Simulation summary

Formula & Symmetry & Theory & Result \\
\hline
stannic oxide (SnO2) & Pbca & the study of doping limits (r²SCAN, against HSE06's band edges) & p-type doping limit above the VBM 1.11 eV; EC − EF at the n-type doping limit -2.40 eV \\
MoSeS & P-6m2 & the study of doping limits (r²SCAN+rVV10, against HSE06's band edges) & p-type doping limit above the VBM -1.50 eV \\
NaMg2GaTe4 & Pmn21 & the study of doping limits (r²SCAN+rVV10, against HSE06's band edges) & p-type doping limit above the VBM 0.89 eV; EC − EF at the n-type doping limit 1.05 eV; lower of the n-type and p-type doping limits 0.89 eV \\
CsGaTe2 & I4/mcm & the study of doping limits (r²SCAN, against HSE06's band edges) & p-type doping limit above the VBM -0.33 eV; EC − EF at the n-type doping limit 0.54 eV \\
K15In7Ir8O30 & C2/m & the study of doping limits (r²SCAN, against HSE06's band edges) & p-type doping limit above the VBM -0.70 eV; EC − EF at the n-type doping limit 2.13 eV \\
W6MoSi14N28 & R3 & the study of doping limits (r²SCAN+rVV10, against HSE06's band edges) & p-type doping limit above the VBM -2.09 eV; EC − EF at the n-type doping limit -0.41 eV; higher of the two doping limits, each measured into the gap from its band edge -0.41 eV \\
KGe2SiP3 & Pmc21 & the study of doping limits (r²SCAN, against HSE06's band edges) & p-type doping limit above the VBM 0.95 eV; EC − EF at the n-type doping limit 0.62 eV; lower of the n-type and p-type doping limits 0.62 eV \\
Hg2CdTeS2 & Cc & the study of doping limits (r²SCAN+rVV10, against HSE06's band edges) & p-type doping limit above the VBM 0.08 eV; EC − EF at the n-type doping limit -0.54 eV \\
AlSiTe & R-3m & the study of doping limits (r²SCAN+rVV10, against HSE06's band edges) & p-type doping limit above the VBM -0.63 eV; EC − EF at the n-type doping limit 0.39 eV \\
CdSiN2 & Pna21 & the study of doping limits (r²SCAN, against HSE06's band edges) & p-type doping limit above the VBM 0.30 eV; EC − EF at the n-type doping limit -0.07 eV; higher of the two doping limits, each measured into the gap from its band edge 0.30 eV \\
CuAuAl2O4 & R-3m & the study of doping limits (r²SCAN, against HSE06's band edges) & p-type doping limit above the VBM -1.34 eV; EC − EF at the n-type doping limit 1.50 eV \\
La4O5Te & I-4 & the study of doping limits (r²SCAN, against HSE06's band edges) & p-type doping limit above the VBM 0.17 eV \\
ZnTeO4 & P21/c & the study of doping limits (r²SCAN, against HSE06's band edges) & p-type doping limit above the VBM 1.21 eV; EC − EF at the n-type doping limit -0.75 eV \\
Li3Ga7N8 & Pmc21 & the study of doping limits (r²SCAN, against HSE06's band edges) & p-type doping limit above the VBM 1.05 eV; EC − EF at the n-type doping limit 0.15 eV; lower of the n-type and p-type doping limits 0.15 eV \\
AgZn6AlTe2S6 & Fmm2 & the study of doping limits (r²SCAN, against HSE06's band edges) & p-type doping limit above the VBM 1.01 eV; EC − EF at the n-type doping limit 0.98 eV; lower of the n-type and p-type doping limits 0.98 eV \\
ScInSe2 & R-3m & the study of doping limits (r²SCAN+rVV10, against HSE06's band edges) & p-type doping limit above the VBM -1.07 eV; EC − EF at the n-type doping limit 0.82 eV \\
ZnBeGe2N4 & I-4 & the study of doping limits (r²SCAN, against HSE06's band edges) & p-type doping limit above the VBM 1.41 eV; EC − EF at the n-type doping limit 0.71 eV \\
alpha-bismuth trioxide & P21/c & the study of doping limits (r²SCAN+rVV10, against HSE06's band edges) & p-type doping limit above the VBM 0.70 eV; EC − EF at the n-type doping limit 0.63 eV \\
KAgCuNbSe4 & Ama2 & the study of doping limits (r²SCAN+rVV10, against HSE06's band edges) & p-type doping limit above the VBM 0.10 eV; EC − EF at the n-type doping limit 0.97 eV; lower of the n-type and p-type doping limits 0.10 eV \\
AlSi4C4N & R3m & the study of doping limits (r²SCAN+rVV10, against HSE06's band edges) & p-type doping limit above the VBM 0.63 eV; EC − EF at the n-type doping limit -0.03 eV; higher of the two doping limits, each measured into the gap from its band edge 0.63 eV \\
KCuHfS3 & P21/m & the study of doping limits (r²SCAN, against HSE06's band edges) & p-type doping limit above the VBM -0.83 eV; EC − EF at the n-type doping limit -0.01 eV \\
Tl4S3 & Pnma & the study of doping limits (r²SCAN, against HSE06's band edges) & p-type doping limit above the VBM 0.04 eV \\
MgBe2Te3 & Cmc21 & the study of doping limits (r²SCAN, against HSE06's band edges) & p-type doping limit above the VBM -0.45 eV; EC − EF at the n-type doping limit 1.08 eV \\
BiAsO4 & P21/c & the study of doping limits (r²SCAN, against HSE06's band edges) & p-type doping limit above the VBM 1.56 eV \\
barium telluride (BaTe) & R-3m & the study of doping limits (r²SCAN+rVV10, against HSE06's band edges) & p-type doping limit above the VBM -0.46 eV; EC − EF at the n-type doping limit -1.47 eV \\
ordered CdTe0.25S1.75 & R3 & the study of doping limits (r²SCAN+rVV10, against HSE06's band edges) & p-type doping limit above the VBM 0.00 eV \\
caesium arsenide (Cs3As) & P63cm & the study of doping limits (r²SCAN+rVV10, against HSE06's band edges) & p-type doping limit above the VBM 0.23 eV \\
LaYSe3 & Pnma & the study of doping limits (r²SCAN+rVV10, against HSE06's band edges) & p-type doping limit above the VBM -0.29 eV; EC − EF at the n-type doping limit -0.30 eV \\
K3Er2IrS6 & C2/m & the study of doping limits (r²SCAN, against HSE06's band edges) & p-type doping limit above the VBM -0.63 eV; EC − EF at the n-type doping limit 1.13 eV \\
Ca2Mo3O8 & P63mc & the study of doping limits (r²SCAN, against HSE06's band edges) & p-type doping limit above the VBM 0.70 eV; EC − EF at the n-type doping limit 0.25 eV \\
SnGe5 & P-1 & the study of doping limits (r²SCAN+rVV10, against HSE06's band edges) & p-type doping limit above the VBM -1.65 eV; EC − EF at the n-type doping limit -0.54 eV \\
indium monotelluride (InTe) & P63/mmc & the study of doping limits (r²SCAN+rVV10, against HSE06's band edges) & p-type doping limit above the VBM -0.81 eV \\